Computed values

| Formula | Space group | Case | Method | Remark | Orientationally averaged effective hole mass (harmonic average) [m₀] |
|---|---|---|---|---|---|
| PbGe₇SeTe₇ | No. 8 | - | PBEsol | doubtful: the gap is so narrow that the bands may be inverted | 0.124 |
| YScGaN₃ | No. 44 | under an applied pressure of 2.5 GPa | r²SCAN | - | 0.502 |
| KLiCrO₄ | No. 82 | (001) in-plane biaxial strain of -1% | r²SCAN+rVV10 | doubtful | 5.442 |
| Sr₄Cu₄TeSSe₄ | No. 2 | - | PBEsol | - | 0.329 |